{"compound": "Li4SiGeS6", "space_group": "Cm, no. 8", "system": "(001) in-plane biaxial strain of +1.5%", "method": "HSE06 hybrid DFT", "maximum distance from S to its first-shell neighbors [angstrom]": 2.586, "relative change in the (001) interplanar spacing [%]": -0.868}
{"compound": "ZrPt2S6", "space_group": "C2/m, no. 12", "system": "-0.5% strain applied along the [010] axis", "method": "HSE06+D3", "maximum distance from S to its first-shell neighbors [angstrom]": 2.564, "average lateral strain [%]": 0.141}
{"compound": "C5H4N2O3S2", "space_group": "P-1", "system": "-3.6% biaxial strain in the (001) plane", "method": "r²SCAN+D3(BJ)", "maximum distance from S to its first-shell neighbors [angstrom]": 1.755}
{"compound": "Ag4Fe2Sn2Se7S", "space_group": "Pm, no. 6", "system": "P = 2 GPa", "method": "r2SCAN meta-GGA", "maximum distance from S to its first-shell neighbors [angstrom]": 2.503, "ΔV/V_0 [%]": -3.524}
{"compound": "PS3F", "space_group": "Pc, no. 7", "system": "(100) in-plane biaxial strain of +3.6%", "method": "HSE06+D3", "maximum distance from S to its first-shell neighbors [angstrom]": 2.117}
{"compound": "SO2", "space_group": "Aea2", "system": "at 1 GPa", "method": "HSE06+D3", "maximum distance from S to its first-shell neighbors [angstrom]": 1.423, "ΔV/V_0 [%]": -9.959}
{"compound": "SrAg2GeS2Se2", "space_group": "P1, no. 1", "system": "biaxially strained by -3% in the (010) plane, cell otherwise fixed", "method": "r2SCAN meta-GGA", "remark": "doubtful: the result may have an error that comes from the set-up or the analysis", "maximum distance from S to its first-shell neighbors [angstrom]": 2.724}
{"compound": "V2MoS8", "space_group": "Cmm2, no. 35", "system": "P = 1 GPa", "method": "r²SCAN+D3(BJ)", "maximum distance from S to its first-shell neighbors [angstrom]": 2.379, "ΔV/V_0 [%]": -4.151}
{"compound": "C16H6S6", "space_group": "C2/c, no. 15", "system": "P = 3 GPa", "method": "r²SCAN+D3(BJ)", "maximum distance from S to its first-shell neighbors [angstrom]": 1.740, "ΔV/V_0 [%]": -12.46}
{"compound": "Ag2Ta2Se5S", "space_group": "Cm", "system": "+1% uniaxial strain along [010]", "method": "r2SCAN meta-GGA", "maximum distance from S to its first-shell neighbors [angstrom]": 2.692, "average lateral strain [%]": -0.211}
{"compound": "LaPS", "space_group": "Pnma, no. 62", "method": "HSE06 hybrid DFT", "maximum distance from S to its first-shell neighbors [angstrom]": 3.005}
{"compound": "Pb7S5Se2", "space_group": "C2/m, no. 12", "system": "(001) in-plane biaxial strain of -1.5%", "method": "HSE06 hybrid DFT", "maximum distance from S to its first-shell neighbors [angstrom]": 3.000, "relative change in the (001) interplanar spacing [%]": 1.276}
{"compound": "HfS3", "space_group": "Cmcm, no. 63", "system": "(010) in-plane biaxial strain of +2%", "method": "HSE06+D3", "maximum distance from S to its first-shell neighbors [angstrom]": 2.734, "relative change in the (010) interplanar spacing [%]": -0.863}
{"compound": "Zn4Cd6SeSTe8", "space_group": "P1", "system": "-1% biaxial strain in the (001) plane", "method": "r2SCAN meta-GGA", "maximum distance from S to its first-shell neighbors [angstrom]": 2.590, "relative change in the (001) interplanar spacing [%]": 1.076}
{"compound": "SrSbS4", "space_group": "P-1", "system": "+1.5% biaxial strain in the (001) plane", "method": "r2SCAN meta-GGA", "maximum distance from S to its first-shell neighbors [angstrom]": 2.908, "relative change in the (001) interplanar spacing [%]": -1.031}
{"compound": "SbS2", "space_group": "C2/m, no. 12", "system": "(001) in-plane biaxial strain of +3%", "method": "r²SCAN+D3(BJ)", "maximum distance from S to its first-shell neighbors [angstrom]": 2.772, "relative change in the (001) interplanar spacing [%]": -3.469}
{"compound": "AgBi3S5", "space_group": "C2/m", "system": "-1.5% biaxial strain in the (100) plane", "method": "r2SCAN meta-GGA", "maximum distance from S to its first-shell neighbors [angstrom]": 3.025, "relative change in the (100) interplanar spacing [%]": 1.778}
{"compound": "Cs2PdS2", "space_group": "Cmc2_1, no. 36", "system": "(100) in-plane biaxial strain of -2.4%", "method": "HSE06 hybrid DFT", "maximum distance from S to its first-shell neighbors [angstrom]": 2.391, "relative change in the (100) interplanar spacing [%]": 0.822}
{"compound": "C18H12N2S2", "space_group": "P-1", "system": "at 8 GPa", "method": "r²SCAN+D3(BJ)", "maximum distance from S to its first-shell neighbors [angstrom]": 1.660, "ΔV/V_0 [%]": -22.26}
{"compound": "ScInCS", "space_group": "P2/m, no. 10", "system": "+0.5% strain applied along the [001] axis", "method": "r2SCAN meta-GGA", "maximum distance from S to its first-shell neighbors [angstrom]": 2.808, "average lateral strain [%]": -0.134}
{"compound": "S", "space_group": "C2/c, no. 15", "system": "(100) in-plane biaxial strain of -1.5%", "method": "HSE06+D3", "maximum distance from S to its first-shell neighbors [angstrom]": 2.055, "relative change in the (100) interplanar spacing [%]": 1.155}
{"compound": "C3H5NS2", "space_group": "P-1", "system": "at 1.5 GPa", "method": "HSE06+D3", "maximum distance from S to its first-shell neighbors [angstrom]": 1.801, "ΔV/V_0 [%]": -10.06}
{"compound": "TiSn3S4Te4", "space_group": "C2", "system": "+1.5% biaxial strain in the (100) plane", "method": "r2SCAN meta-GGA", "maximum distance from S to its first-shell neighbors [angstrom]": 2.682, "relative change in the (100) interplanar spacing [%]": -1.680}
{"compound": "Cu2ZnSnS4", "space_group": "Ama2", "system": "+2.4% uniaxial strain along [100]", "method": "r2SCAN meta-GGA", "maximum distance from S to its first-shell neighbors [angstrom]": 2.528, "average lateral strain [%]": -0.845}
{"compound": "Ag2CdSnTeS2Se", "space_group": "Cm, no. 8", "system": "-1.2% strain applied along the [010] axis", "method": "HSE06 hybrid DFT", "maximum distance from S to its first-shell neighbors [angstrom]": 2.591, "average lateral strain [%]": 0.382}
{"compound": "Lu2S3", "space_group": "Pnma, no. 62", "system": "-2% strain applied along the [001] axis", "method": "r2SCAN meta-GGA", "maximum distance from S to its first-shell neighbors [angstrom]": 2.803, "average lateral strain [%]": 0.561}
{"compound": "C4H6N2S2Sn", "space_group": "Pmmn, no. 59", "system": "P = 3 GPa", "method": "HSE06+D3", "maximum distance from S to its first-shell neighbors [angstrom]": 1.590, "ΔV/V_0 [%]": -15.43}
{"compound": "Sn6S5", "space_group": "C2/m, no. 12", "system": "+1.6% strain applied along the [001] axis", "method": "r2SCAN meta-GGA", "maximum distance from S to its first-shell neighbors [angstrom]": 3.360, "average lateral strain [%]": -0.681}
{"compound": "TaW3S4Se4", "space_group": "Imm2, no. 44", "method": "r²SCAN+D3(BJ)", "maximum distance from S to its first-shell neighbors [angstrom]": 2.427}
{"compound": "Ti3ZrS3Se5", "space_group": "Cm", "system": "at 4 GPa", "method": "r²SCAN+D3(BJ)", "maximum distance from S to its first-shell neighbors [angstrom]": 2.499, "ΔV/V_0 [%]": -8.247}
{"compound": "Te2O2SeS", "space_group": "Pm, no. 6", "system": "(001) in-plane biaxial strain of -2%", "method": "HSE06+D3", "maximum distance from S to its first-shell neighbors [angstrom]": 2.474}
{"compound": "WTiSSe3", "space_group": "C2/m", "system": "at 1 GPa", "method": "r²SCAN+D3(BJ)", "maximum distance from S to its first-shell neighbors [angstrom]": 2.489, "ΔV/V_0 [%]": -2.248}